PET-OMat-S (machine-learned potential) predicts that Ti5Ta in P-62m (remark: without LO-TO splitting) has a highest optical phonon frequency at Γ of 262 1/cm.
PET-OMat-S (machine-learned potential) gives PtPS in P213 (remark: without LO-TO splitting) a highest optical phonon frequency at Γ of 382 1/cm.
DFT-PBEsol predicts that BaIrO5 in P-1 (remark: without LO-TO splitting) has a highest optical phonon frequency at Γ of 792 1/cm.
SevenNet-l3i5 (machine-learned potential) predicts that CaNiSi2 in Cmcm (remark: without LO-TO splitting) has a highest optical phonon frequency at Γ of 410 1/cm.